Task: estimate the HSE06 result for an O vacancy in the near-interface region of crystalline monoclinic HfO<sub>2</sub>(001) on amorphous SiO<sub>2</sub> (5.9 Å into monoclinic HfO<sub>2</sub> from interface 2, site bonded to 3 Hf) (remark: one site in one model; this method missed its lab check).
Answer: isotropic 177Hf hyperfine splitting constant of the atom bearing the most spin density, in the +1 charge state 134.6 MHz

Task: estimate the r2SCAN+rVV10 result for the reaction Si-O + HF → Si-F + H-O of one molecule with one Si-O bond in organosilicate glass (SiCOH) with CH2 as a quarter of its bridges (modelled as Si32C16O48H32) (at one 1.63 Å bond picked as typical, with the attacked Si bonded to 4 O, and the leaving O to 2 Si at an angle of 144° to the bond, before the molecule comes) (remark: the glass is a bond-switching model).
Answer: net atomic charge on the attacked Si (Bader) 3.28 e and Bader charge of the leaving oxygen -1.64 e

Q: What does ωB97M-V//ωB97X-D3(BJ) give for the WHF<sub>3</sub> + H⁺ dissociation channel of isolated WH<sub>2</sub>F<sub>3</sub>⁺ (remark: not checked against measurements)?
A: The E<sub>diss</sub> at 0 K is 6.89 eV.

Q: What does r2SCAN give for an O atom (bonded to 3 In; 3.41 Å from the defect) at an O vacancy (charge +2; the missing O was bonded to 3 In and 1 Ga; nearest metals Ga at 2.1 Å, In at 2.2 Å, In at 2.6 Å, In at 2.6 Å and Ga at 3.3 Å) in amorphous indium gallium oxide with an atomic In:Ga ratio of 2:1 (remark: such values missed their lab check; a learned potential made the glass)?
A: The ¹⁷O quadrupole coupling C_Q (eQV_zz/h) is 5.42 MHz and the EFG asymmetry parameter η is 0.51.

Task: estimate the rev-vdW-DF2 result for C adatom on free-standing monolayer 2H-MoTe<sub>2</sub> (remark: the same atoms are lower as another defect; not checked against measurements).
Answer: formation energy when neutral (from graphite) 4.76 eV

Q: What does RPBE give for the Ti adatom on Al-terminated D022 Al3Ti(101) (ideal cut, lowest-energy termination) (remark: not checked against measurements; its lowest form is Ti on Al's site plus Al adatom; uses lower magnetic states in which it wasn't relaxed)?
A: The effective formation energy at 300 °C relative to the stoichiometric bulk crystal is 1.31 eV.

Q: What does r2SCAN give for Al at the coincidence interface of Cu(111) with cubic (3C) SiC(111) terminated by Si (Γ = 1/0.72 atoms/nm², 13:9 interface supercell, twisted by 13.9°, SiC lattice strained -1.4% and -1.4%) (remark: not checked against measurements; an idealized interface, with no sites tried inside the SiC)?
A: The segregation energy at the most stable site, relative to a substitutional site in bulk Cu (negative = favorable segregation) is 0.03 eV.

Q: What does DD-PBE0 on HSE06 geometries give for a magnesium–vacancy defect pair (Mg<sub>Zn</sub>–V<sub>Zn</sub>) in B4 ZnO (charge -1, spin 1/2, about Cs symmetry, nucleus: O with 4 Zn at 1.96 to 1.99 Å, 3.01 Å from the atom with the most spin, mean of 2 alike)?
A: The a<sub>iso</sub>(¹⁷O) is -3.92 MHz, the anisotropic part b of the ¹⁷O hyperfine interaction (A∥ = a<sub>iso</sub> + 2b) is -5.95 MHz, the ¹⁷O quadrupole coupling constant is -0.56 MHz and the Voronoi spin population of the atom is 0.032 electrons.

Q: What does r2SCAN+rVV10 give for polar orthorhombic (Pca21) ZrO2 with Y on 3.12% of the cation sites, Ga on 3.12% of the cation sites and compensating vacancies on 1.56% of the O sites (stress-free, one quasi-random Zr30YGaO63 cell) (remark: not checked against measurements)?
A: The B<sub>H</sub> is 207 GPa and the isotropic aggregate shear modulus, (G<sub>V</sub> + G<sub>R</sub>)/2 is 96 GPa.

Task: estimate the scalar-relativistic r2SCAN result for an isolated neutral Ar–Mn atom pair (lab energies for Ar on stationary Mn, classical scattering off the repulsive wall of the lowest electronic state found) (remark: not checked against measurements).
Answer: S<sub>n</sub> at 173 eV 270 eV Å², S<sub>n</sub> at 518 eV 466 eV Å², S<sub>n</sub> at 1727 eV 796 eV Å² and S<sub>n</sub> at 5181 eV 1120 eV Å²

Task: estimate the ωB97M-V//ωB97X-D3(BJ) result for the gas-phase reaction Al(CH3CH(CH3)O)(CH3)2 + Si(OH)2(OSiH3)2 → Al(OSi(OH)(OSiH3)2)(CH3CH(CH3)O)(CH3) + CH4 (second reactant: a molecular model of a geminal silanol; surface modeled: silica) (remark: not checked against measurements; the new group bends back onto the metal, which a surface may not allow).
Answer: H(products) − H(reactants) at 298 K -178.8 kJ mol⁻¹, Gibbs free energy change for the reaction at 100 °C and 1 bar -137.4 kJ mol⁻¹, Gibbs free energy change for the reaction at 200 °C and 1 bar -127.0 kJ mol⁻¹, Gibbs free energy change for the reaction at 300 °C and 1 bar -116.7 kJ mol⁻¹ and Gibbs free energy change for the reaction at 400 °C and 1 bar -106.3 kJ mol⁻¹

Q: What does r2SCAN give for an O atom (bonded to 3 Ga; 3.75 Å from the defect) at an O vacancy (charge +2; the missing O was bonded to 2 Ga; nearest metals Ga at 2.4 Å, Ga at 2.7 Å, Ga at 3.0 Å, Ga at 3.3 Å and Ga at 3.5 Å) in a-Ga<sub>2</sub>O<sub>3</sub> (remark: not checked against measurements; a learned potential made the glass; without the cell's charged background, about 0.2 eV higher per unit of positive charge; with the core hole its sign may differ)?
A: The initial-state contribution to the O 1s binding energy shift from the average over O atoms in the defect-free film is 0.41 eV and the O 1s binding energy shift in the initial-state approximation, relative to the same atom without the defect is 0.55 eV.

Q: What does HSE06 on r2SCAN geometries give for a Zn atom (bonded to 4 O; 3.43 Å from the defect) at an O vacancy holding two H (charge +2; as one H on metal and a hydroxyl; the missing O was bonded to 2 In, 1 Ga and 1 Zn; nearest metals Ga at 1.9 Å, Zn at 2.4 Å, In at 2.7 Å, In at 3.0 Å and In at 3.7 Å) in amorphous multicomponent oxide with In, Ga and Zn cations in a mole ratio of 3:2:1 (remark: such values missed their lab check; a learned potential made the glass)?
A: The C_Q(⁶⁷Zn) is 34.1 MHz.

Q: What does ωB97X-D3(BJ) give for gaseous AlEt2⁺ (singlet, cation of: diethylaluminium)?
A: The centre-to-ligand Al–C distance is 1.917 Å and the C-Al-C bond angle is 177 degrees.

Task: estimate the rev-vdW-DF2 result for the band of the Mo-Cl stretch of Cl bonded to Mo (mixed with the skeletal bend at Mo bonded to three Cl and two O; one mode per cell) at the reacting site after the step O-MoCl4* + H2O → O-MoCl3(OH)* + HCl (earlier: MoCl5 binds at O-H and loses Cl as HCl) on (101) surface of α-cristobalite SiO<sub>2</sub> with 4.9 Q³ silanols/nm² (simulation cell of 1.6 nm²) (remark: not checked against measurements; the product may have lower forms; less sure, as it couples to atoms that were held).
Answer: out-of-plane IR intensity per cell 40 km/mol

Q: What does RPBE on rescaled rev-vdW-DF2 geometries give for a single germanium solute atom on a substitutional site 3.7 Å below the (100) surface of rhodium (remark: the same calculation in rev-vdW-DF2 missed its lab check on pure metals)?
A: The energy to replace one rhodium atom with germanium using the elemental solids as reservoirs is -0.59 eV.

Task: estimate the ωB97M-V/SMD//B3LYP-D4 result for the fifth transition state in the aqueous cleavage of the Si-N bond of Si(NH2)3-N(CH3)SiH3 (a cluster model of SiCN) by acid hydrolysis with H3O⁺ (3 further explicit waters, etchant at 1 mol/L, associative path; at this point: H transfer).
Answer: Si–N(leaving group) Wiberg bond index 0.54, charge of the central Si in Knizia's intrinsic atomic orbital scheme 1.72 e and IAO charge on the leaving N -0.88 e

Task: estimate the PBE0-D3(BJ)//ωB97X-D3(BJ) result for gaseous ReO2(OH) (name: hydroxodioxorhenium) (remark: not checked against measurements).
Answer: VIE 9.59 eV, adiabatic ionization energy 9.38 eV, vertical electron affinity EA_v 1.24 eV, AEA 1.82 eV and vertical photodetachment energy of the anion 2.38 eV

Task: estimate the transition-state theory on r2SCAN+rVV10 result for MoOCl4 adsorbed on a full inhibitor layer of ethanol (bound by EtOH + OH* → C2H5O* + H2O; 5.4 per nm²), less one molecule per cell, on amorphous Al<sub>2</sub>O<sub>3</sub> with 7.2×10¹⁴ OH/cm² (1.11 nm² surface unit cell, gas-phase pressure of 10 Pa) (remark: not checked against measurements; one patch of a glass that a learned potential made; the slab has a lower form; with estimated vibrations).
Answer: log10(θ) at adsorption-desorption equilibrium for the intact molecule, 400 °C, reactions ignored -7.2

Task: estimate the r2SCAN result for an O atom (neighbours Zn at 1.87 Å (which has 4 O), Zn at 2.07 Å (4 O), In at 2.10 Å (5 O), Zn at 2.44 Å (5 O); 3.99 Å from the defect) at an O vacancy (charge 0; the missing O was bonded to 1 Ga and 2 Zn; nearest metals Ga at 1.5 Å, Zn at 1.7 Å, Zn at 1.7 Å, Zn at 3.4 Å and Zn at 3.4 Å) in amorphous In-Ga-Zn oxide (In:Ga:Zn = 1:1:4) (remark: such values missed their lab check; a learned potential made the glass).
Answer: ¹⁷O quadrupole coupling C_Q (eQV_zz/h) 2.91 MHz and EFG asymmetry parameter η 0.60

Q: What does RPBE//rev-vdW-DF2 give for the reaction Ti(N(CH3)2)3(NH2)(Cp)* → Ti(N(CH3)2)3Cp(NH)* + H* on N/Ti-terminated TiN(100) (remark: this method puts whole depositions too far uphill)?
A: The ΔE of reaction with adsorbates at infinite separation is 0.57 eV.

Task: estimate the ωB97M-V//ωB97X-D3(BJ) result for the gas-phase dissociation HfCl(OMe)3 → HfCl(OMe)2 + OCH3 (remark: not checked against measurements).
Answer: energy required to break the bond at T = 0 K 5.15 eV

Task: estimate the HSE06 result for La<sub>2</sub>InSi<sub>2</sub> in Pbam, #55 (geometry optimized at the r²SCAN level, axis convention c < a < b).
Answer: ballistic conductance per unit area across the (111) plane 0.289 ×10¹⁵ S/m²

Q: What does ωB97M-V/C-PCM//B3LYP-D4 give for the oxidative attack of H<sub>2</sub>O<sub>2</sub> on the Si–Si bond of Si(SiH<sub>3</sub>)<sub>2</sub>(OH)–SiH<sub>3</sub> (a cluster representing silicon) in water (microsolvated by 3 additional H2O, c(etchant) = 1 mol/L, oxidation in multiple steps) (remark: this method missed its lab check)?
A: The activation free energy at 25 °C (largest rise from the reactants or any earlier minimum) is 110.0 kJ mol⁻¹ and the log10 of the Eyring rate constant per bond (s⁻¹) at 25 °C and 1 M etchant is -6.5.